Calculated properties

Crystal  System  Method  Remark  Result
the reaction C2H5* → CH3* + CH2* on Ni(111)  -  RPBE//rev-vdW-DF2  not checked against measurements  ΔE_rxn (species adsorbed separately) 0.29 eV
reaction MoO(PhEt)* → MoO* + PhEt* on Mo(321)  PhEt: ethylbenzene  RPBE//rev-vdW-DF2  this method puts whole depositions too far uphill  ΔE_rxn (species adsorbed separately) -0.15 eV
otherwise clean Ge(001)-2×1  reaction I* + H* → HI(g) (recombinative desorption) at facing atoms of two dimer rows (Ge-I and Ge-H), 2.56 nm² cell  rev-vdW-DF2//r2SCAN+rVV10  not checked against measurements  net reaction energy to the desorbed, separated products 1.65 eV
SiClI* dissociation to SiI* + Cl* over the Ru/Si-terminated CsCl-type RuSi(110) slab  -  rev-vdW-DF2  not checked against measurements  ΔE_rxn (species adsorbed separately) 0.39 eV
amorphous TiO2 surface with an OH density of 4.1 nm⁻²  reaction Ru(tmm)(CO)3 → Ru(tmm)(CO)2* + CO (Ru(tmm)(CO)3 = tricarbonyl(trimethylenemethane)ruthenium) at a full inhibitor layer of 3-hexyne (bound by hexyne + H* → C6H11*; 2.7 per nm²), less one molecule per cell,, 1.46 nm² cell  r2SCAN+rVV10  not checked against measurements; one patch of a glass that a learned potential made  final-state energy with products adsorbed, relative to reactants at infinite separation 0.61 eV
H-free amorphous silicon oxycarbide with 9 at.% C (Si42C10O64 model)  reaction Si-C + HF → Si-F + H-C of one molecule with one Si-C bond, at one 1.98 Å bond picked for a low product, with the attacked Si bonded to 3 O and 1 C, and the leaving C to 4 Si at angles of 108°, 108° and 120° to the bond  r2SCAN+rVV10  this method missed its lab check on reaction energies; the glass is a bond-switching model  Δ_rE relative to the infinitely separated molecule and glass, negative if exoergic -2.62 eV
clean (100) surface of TiN  reaction CF3COOH → O2CCF3* + H* (with the H going to the surface's N), 1.16 nm² cell  RPBE//r2SCAN+rVV10  not checked against measurements  final-state energy with products adsorbed, relative to reactants at infinite separation -0.94 eV
CH3I* → CH3* + I* on the Al-terminated Al3Ti(110) surface  -  rev-vdW-DF2  not checked against measurements  ΔE_rxn (species adsorbed separately) -1.28 eV
clean ruthenium (0001) surface  reaction Ta(NMe2)5 → Ta(NMe2)4* + NMe2* (Ta(NMe2)5 = pentakis(dimethylamido)tantalum) at a full inhibitor layer of aniline (bound by aniline → C6H6N* + ½ H2; 1.9 per nm²), 1.57 nm² cell  r2SCAN+rVV10  not checked against measurements; a product has no bond to the surface, and might desorb  final-state energy with products adsorbed, relative to reactants at infinite separation -0.59 eV
model native oxide of W: a-WO3, 4.1 OH nm⁻²  reaction O-H* + MoCl5 → O-MoCl4* + HCl at a full inhibitor layer of (dimethylamino)trimethylsilane (bound by SiMe3(NMe2) + H* → SiC3H9* + C2H7N; 2.7 per nm²), 1.46 nm² cell  r2SCAN+rVV10  not checked against measurements; a product has no bond to the surface, and might desorb; a surface atom is drawn up, over an unknown barrier; may be too low, as electrons probably enter the slab's coarsely sampled conduction band; one patch of a glass that a learned potential made  overall reaction energy, separated reactants to separated products 0.01 eV
elementary step *SiCl3N(C(CH3)(NCH3))(CH3) → *SiCl2N(C(CH3)(NCH3))(CH3) + *Cl over CoSi2(111) (Si-terminated)  -  rev-vdW-DF2  not checked against measurements; a lower, chelated state may have been missed  ΔE_rxn (species adsorbed separately) -1.58 eV
amorphous Al2O3 surface with an OH density of 7.2 nm⁻²  reaction benzaldehyde → benzaldehyde* (bound by its C and its O), 1.11 nm² cell  optB88-vdW//r2SCAN+rVV10  not checked against measurements; one patch of a glass that a learned potential made; the product is barely a minimum; the slab has a lower form  final-state energy with products adsorbed, relative to reactants at infinite separation -0.22 eV
amorphous SiO2 surface with an OH density of 4.1 nm⁻²  reaction O-[C5H13O2Si]* + HfCl4 → O-HfCl3* + [C5H13O2Si]Cl at a full inhibitor layer of trimethoxy(propyl)silane (bound by Si(nPr)(OMe)3 + H* → SiC5H13O2* + CH4O; 2.8 per nm²), less one molecule per cell,, 1.45 nm² cell  ωB97M-V//r2SCAN+rVV10  not checked against measurements; one patch of a glass that a learned potential made; the slab has a lower form  final-state energy with products adsorbed, relative to reactants at infinite separation -0.64 eV
scission of surface-bound CH3NCCH2 into surface-bound CH3N and CH2C on the Al/Ni termination of NiAl(110)  -  rev-vdW-DF2  not checked against measurements  ΔE_rxn (species adsorbed separately) 0.00 eV
the reaction SiCl4* → SiCl3* + Cl* on Cu(111)  -  optB88-vdW//rev-vdW-DF2  not checked against measurements  ΔE_rxn (species adsorbed separately) -0.62 eV
F-terminated β-Ga2O3(010) (11.6 F/nm²)  ligand transfer F* + NbCl5 → Cl* + NbFCl4, which hands Cl to a top Ga atom (originally bonded to 3 F and 2 O), 1.37 nm² cell  ωB97M-V//r2SCAN+rVV10  not checked against measurements; the ligand ends on another atom; the surface is metastable, as it has a lower form  overall reaction energy, separated reactants to separated products -0.65 eV; energy of the desorbed gaseous product relative to its adsorbed state 1.00 eV
OH-covered Cu2O(100) (5.6 bridging OH per nm²), a model for native Cu oxide  reaction O-H* + MoCl5 → O-MoCl4* + HCl at a full inhibitor layer of aniline (bound by aniline + OH* → C6H6N* + H2O; 4.2 per nm²), less one molecule per cell,, 1.43 nm² cell  r2SCAN+rVV10  not checked against measurements  overall reaction energy, separated reactants to separated products -1.02 eV
FSG (SiOF) with 7 at.% F (modeled as Si36F8O68)  reaction Si-F + HBr → Si-Br + HF of one molecule with one Si-F bond, at one 1.58 Å bond picked as typical, with the attacked Si bonded to F at 1.58, O at 1.60, O at 1.60 and O at 1.63 Å, and the leaving F to 1 Si  PBE0-D3(BJ) on r2SCAN+rVV10 geometries  the same calculation in r2SCAN+rVV10 missed its lab check on reaction energies; the glass is a bond-switching model  overall reaction energy from the separated molecule and glass to the reacted glass and gaseous by-product (negative if exothermic) 0.59 eV
La2Si2O7 with an amorphous structure  reaction Si-O + H2O → Si-OH + H-O of one molecule with one Si-O bond, at one 1.62 Å bond picked for a low product, with the attacked Si bonded to 4 O, and the leaving O to 1 Si and 2 La at angles of 100° and 145° to the bond  r2SCAN on r2SCAN+rVV10 geometries  the same calculation in r2SCAN+rVV10 missed its lab check on reaction energies; a learned potential made the glass; other bonds change too; the search is unsure in glasses with a metal  Δ_rE relative to the infinitely separated molecule and glass, negative if exoergic -1.13 eV
CHNH2(ads) → CHNH(ads) + H(ads) on the Co(0001) surface  -  rev-vdW-DF2  not checked against measurements  ΔE_rxn (species adsorbed separately) -0.52 eV
the reaction WH2Cp2* + H* → WH2(Cp)* + CpH* on W(110)  -  rev-vdW-DF2  this method puts whole depositions too far uphill  ΔE_rxn (species adsorbed separately) 0.32 eV
dissociation of adsorbed CpH into adsorbed Cp and H on Ir(111)  -  optB88-vdW//rev-vdW-DF2  not checked against measurements  ΔE_rxn (species adsorbed separately) -0.29 eV
scission of surface-bound CH3NH2 into surface-bound CH3 and NH2 on the Ni/Si termination of NiSi(111)  -  RPBE//rev-vdW-DF2  not checked against measurements  ΔE_rxn (species adsorbed separately) -1.11 eV
amorphous Si3N4 with 4.3 NH2 and 4.3 NH per nm²  reaction [C4H7O2]* + MoO2Cl2 → Cl* + [C4H7O2]MoO2Cl at a full inhibitor layer of butanoic acid (bound by nPrCOOH + NH2* → C4H7O2* + NH3; 4.3 per nm²), 1.16 nm² cell  rev-vdW-DF2//r2SCAN+rVV10  not checked against measurements; its edge-sharing tetrahedra may be unusually reactive; one patch of a glass that a learned potential made; other bonds change too; the slab has a lower form  overall reaction energy, separated reactants to separated products 0.66 eV